{"formula": "surface of amorphous InGaZnO4, initially bare, with 7.7 HF per nm² added", "case": "recoil ejection of H2O from the surface, kick along the outward normal to the group H2O as a whole, which has 1 O-Zn bond to the surface and whose O lies 0.65 Å below the highest atom, 1.16 nm² cell at 0 K, one trajectory after a recoil of 1.765 eV", "xc": "r2SCAN molecular dynamics", "remark": "may be off, as the trajectory didn't conserve energy well; a learned potential made the glass", "atomic-sphere magnetic moment of the H2O group at t = 13.3 fs [Bohr magnetons]": 0.00, "atomic-sphere magnetic moment of the H2O group at t = 26.8 fs [Bohr magnetons]": 0.00, "atomic-sphere magnetic moment of the H2O group at t = 44.8 fs [Bohr magnetons]": 0.00, "atomic-sphere magnetic moment of the H2O group at t = 64.3 fs [Bohr magnetons]": 0.00, "atomic-sphere magnetic moment of the H2O group at t = 85.3 fs [Bohr magnetons]": 0.00, "atomic-sphere magnetic moment of the H2O group at t = 109.3 fs [Bohr magnetons]": 0.00}